* Ge4Si4Ti3Zr in C222, #21: AM05 (remark: doubtful: it includes the strain energy of another functional's geometry) alloy formation enthalpy from the F222 parent compounds TiGeSi and ZrGeSi 15.30 meV/atom